Computed values

Compound  Case  Method  Calculated maximum gap around the Fermi energy [eV]  Calculated HOMO-LUMO gap [eV]  net μ_spin per cell [Bohr magnetons]  Largest on-site spin moment [Bohr magnetons]
Mg2ZnCl6  S_{Cl} center (next to 1 Mg and 2 Zn) in a sheet, 1 in every 18 substituted  HSE06@PBE  3.608  1.875  1  0.399